formula  symmetry  case  theory  remark  result
CuIrZr  Cmcm, orthorhombic  -  DFT-PBEsol  -  volume 16.0 Å3/atom
PtSc$_{6}$Te$_{2}$  P31m, trigonal  -  DFT-PBEsol  -  density of states N(E) averaged over approximately E$_{F}$ ± 0.4 eV 1.080 states/eV per atom
Al$_{3}$As$_{4}$Ga$_{2}$P  Imm2, orthorhombic  neutral Al-on-As antisite defect (site 2 of 4), 30-atom cell  OFR2  doubtful: the moment doesn't fit the electron count, so bands are partly filled on this k-mesh  total magnetic moment per cell 0.896 Bohr magnetons; largest on-site spin moment 0.063 Bohr magnetons
SbTi$_{3}$  Pm$\bar{3}$n, cubic  Ga replacing Sb, 25% Ga  DFT-PBEsol  -  density of states N(E) averaged over approximately E$_{F}$ ± 0.4 eV 1.485 states/eV per atom
monazite LaO$_{4}$P  -  neutral vacant La site, 24-atom cell, from the pure elements  hybrid DFT (HSE06)  doubtful: it includes the strain energy of another functional's geometry  defect formation energy 16.68 eV
Cr  Pm$\bar{3}$n, cubic  (111) slab, 4.2 Å film  PBEsol+DMFT  -  largest local d moment surviving at long times in the paramagnet 4.526 Bohr magnetons; largest instantaneous d-shell moment m$_{inst}$ 4.587 Bohr magnetons
AuC$_{2}$Cs  P4/mmm, tetragonal  -  hybrid DFT (HSE06)  -  calculated E$_{gap}$ 2.88 eV
MoNb$_{2}$Ni  P4/mmm, tetragonal  Ta replacing Nb, 1 in 16  DFT (r2SCAN)  doubtful: the result may have an error that comes from the set-up or the analysis  substitution energy E$_{sub}$ -0.32 eV
rocksalt NpSb  -  (001) slab, 12.2 Å film  DFT-PBEsol  -  net spin moment 1.99 μB per atom
Ca4SnP  P4/mmm  neutral Sn vacancy, 24-atom cell  r2SCAN+SOC  -  density of states N(E) averaged over approximately E$_{F}$ ± 0.4 eV 0.486 states/eV per atom
HfNiSi  R-3m  -  DFT (r2SCAN)  -  ΔH$_{f}$ -0.61 eV per atom
La2SnO5  Pbam  Ga substituting for Sn, 1 in 4  hybrid DFT (HSE06)  -  calculated maximum gap around the Fermi energy 2.982 eV; calculated E$_{LUMO}$ − E$_{HOMO}$ 0.000 eV; total magnetic moment per cell 1 Bohr magnetons; largest on-site spin moment 0.236 Bohr magnetons
AlBNi$_{3}$Y  P6/mmm, hexagonal  neutral Ni-on-B antisite defect, 36-atom cell, from the pure elements  BEEF-vdW  doubtful: it includes the strain energy of another functional's geometry  defect formation energy 2.17 eV
CHf$_{3}$N$_{2}$  P4/mmm, tetragonal  neutral vacant N site (site 2 of 3), 48-atom cell  DFT-PBEsol  -  density of states N(E) averaged over approximately E$_{F}$ ± 0.4 eV 0.254 states/eV per atom
Nb3Mo9S6As2Se16  Cm  far pair  MACE-MPA-0 (machine-learned potential)  doubtful: it includes the strain energy of another functional's geometry  defect pairing energy (negative when pairing is favourable) 0.077 eV
Al$_{3}$Ga$_{3}$N$_{2}$P$_{4}$  Pm, monoclinic  Ge replacing Ga (next to 3 N), 1 in 6  revTPSS  doubtful: it includes the strain energy of another functional's geometry  substitution energy E$_{sub}$ 1.46 eV